{"formula": "hydroxylated monoclinic ZrO₂(001) with a bridging OH coverage of 7.5 per nm², in which 5.6 OH per nm² have been replaced by Cl", "case": "removal of one surface atom as ZrCl4(g), 1.07 nm² slab cell", "xc": "rev-vdW-DF2//r²SCAN+rVV10", "remark": "not checked against measurements; an upper bound", "lowest-energy removal cost among the sites examined, any ligands taken off the surface [eV]": 3.24}
{"formula": "Br-substituted GaN(0001) (8.6 NH₂ replaced per nm², top Ga initially 75% NH₂-capped and 25% NH₃-capped)", "case": "removal of one surface atom as GaBr3(g), 1.05 nm² slab cell", "xc": "rev-vdW-DF2//r²SCAN+rVV10", "remark": "not checked against measurements; a rebuilt layer, which a real surface needn't reach; an upper bound; the polar slab has an unscreened field", "lowest-energy removal cost among the sites examined, any ligands taken off the surface [eV]": 1.71}
{"formula": "I/Au(100) with 11.9 I atoms nm⁻² adsorbed on the originally clean surface", "case": "removal of one surface atom as AuI(g), 1.34 nm² slab cell", "xc": "r²SCAN+rVV10", "remark": "not checked against measurements; a lower structure may exist; a rebuilt layer, which a real surface needn't reach; an upper bound", "lowest-energy removal cost among the sites examined, any ligands taken off the surface [eV]": 2.73}
{"formula": "HF/anatase-TiO₂(001) (coverage 10.9 nm⁻², clean starting surface)", "case": "removal of one surface atom as TiF4(g), 1.28 nm² slab cell", "xc": "HSE06//r²SCAN+rVV10", "remark": "not checked against measurements; a rebuilt layer, which a real surface needn't reach; an upper bound; the starting surface has a lower form", "lowest-energy removal cost among the sites examined, any ligands taken off the surface [eV]": 2.23}
{"formula": "HCl-covered 4H-SiC(112̄0) (11.2 HCl per nm², starting from the bare surface)", "case": "removal of one surface atom as CCl4(g), 1.07 nm² slab cell", "xc": "rev-vdW-DF2//r²SCAN+rVV10", "remark": "not checked against measurements; a rebuilt layer, which a real surface needn't reach; an upper bound", "lowest-energy removal cost among the sites examined, any ligands taken off the surface [eV]": 8.00}
{"formula": "HBr-covered rutile SnO₂(110) (7.0 HBr/nm², initially bare)", "case": "removal of one surface atom as H2O(g), 1.29 nm² slab cell", "xc": "rev-vdW-DF2//r²SCAN+rVV10", "remark": "not checked against measurements; a rebuilt layer, which a real surface needn't reach; an upper bound; sensitive to the slab's thickness", "lowest-energy removal cost among the sites examined, any ligands taken off the surface [eV]": 0.55}
{"formula": "pristine p(2×2)-reconstructed Si₀.₅Ge₀.₅(100) slab with tilted dimers after F adsorption at 13.1 per nm²", "case": "removal of one surface atom as GeF4(g), 1.23 nm² slab cell", "xc": "HSE06//r²SCAN+rVV10", "remark": "not checked against measurements; a rebuilt layer, which a real surface needn't reach; an upper bound; one random arrangement of the alloy", "lowest-energy removal cost among the sites examined, any ligands taken off the surface [eV]": 5.67}
{"formula": "F/Pd(111) with 22.9 F atoms nm⁻² adsorbed on the originally clean surface", "case": "removal of one surface atom as PdF2(g), 0.79 nm² slab cell", "xc": "RPBE//r²SCAN+rVV10", "remark": "not checked against measurements; a rebuilt layer, which a real surface needn't reach; an upper bound; its electronic state is in doubt; r2SCAN+rVV10's magnetism here may be an artefact", "lowest-energy removal cost among the sites examined, any ligands taken off the surface [eV]": 0.90}
{"formula": "initially clean diamond(100)-(2×1) with symmetric dimers after adsorption of 11.9 Cl atoms per nm²", "case": "removal of one surface atom as CCl4(g), 1.01 nm² slab cell", "xc": "HSE06//r²SCAN+rVV10", "remark": "not checked against measurements; an upper bound; r2SCAN+rVV10's magnetism here may be an artefact", "lowest-energy removal cost among the sites examined, any ligands taken off the surface [eV]": 2.15}
{"formula": "Br/Nb(110) with 4.3 Br atoms nm⁻² adsorbed on the originally clean surface", "case": "removal of one surface atom as Nb(g), 0.92 nm² slab cell", "xc": "rev-vdW-DF2//r²SCAN+rVV10", "remark": "not checked against measurements; an upper bound", "lowest-energy removal cost among the sites examined, any ligands taken off the surface [eV]": 8.56}
{"formula": "silicon (111) surface, initially bare with a (2×2) adatom and rest-atom structure, with 10.4 × 10¹⁴ F atoms/cm² adsorbed", "case": "removal of one surface atom as SiF4(g), 1.53 nm² slab cell", "xc": "HSE06//r²SCAN+rVV10", "remark": "not checked against measurements; a rebuilt layer, which a real surface needn't reach; an upper bound", "lowest-energy removal cost among the sites examined, any ligands taken off the surface [eV]": 1.61}
{"formula": "(010) surface of α-MoO₃ with 10.8 HCl per nm² adsorbed on the clean surface", "case": "removal of one surface atom as H2O(g), 1.29 nm² slab cell", "xc": "HSE06//r²SCAN+rVV10", "remark": "not checked against measurements; a rebuilt layer, which a real surface needn't reach; an upper bound; the slab may be too thin", "lowest-energy removal cost among the sites examined, any ligands taken off the surface [eV]": 0.40}